Calculated properties

With r²SCAN, we obtain for Ni4ZnIn (space group Amm2) (element: H) an average binding energy E_b of H in the voids of the host lattice of 0.45 eV/atom, a volume expansion upon H insertion of 2.2 %, a ΔE vs. competing phases (H-filled host) of 6 meV/atom, an absolute value of the volume change per inserted hydrogen atom of 1.6 Å3 and an average binding energy E_b of the hydrogen filling the structure of 0.45 eV. Calculations on PuMgNi4 (space group F-43m) (element: H) with r²SCAN yield an average binding energy E_b of H in the voids of the host lattice of 0.20 eV/atom, a volume expansion upon H insertion of 26.4 %, an inserted H per f.u. of 6, a ΔE vs. competing phases (H-filled host) of 65 meV/atom and a volume expansion per absorbed hydrogen atom of 3.7 Å3. With r²SCAN, we obtain for Hf3MnIr2 (space group Cmmm) an average binding energy E_b of H in the voids of the host lattice of 0.13 eV/atom, a volume expansion upon H insertion of 2.2 %, an inserted H per f.u. of 1, a ΔE vs. competing phases (H-filled host) of 110 meV/atom and an average binding energy E_b of the hydrogen filling the structure of 0.13 eV. With r²SCAN, we obtain for LaRhN (space group P42/mmc) (element: H) an average binding energy E_b of H in the voids of the host lattice of 0.38 eV/atom, a volume expansion upon H insertion of 0.9 %, an inserted H per f.u. of 0.5, a ΔE vs. competing phases (H-filled host) of -13 meV/atom and a volume expansion per absorbed hydrogen atom of 1.0 Å3.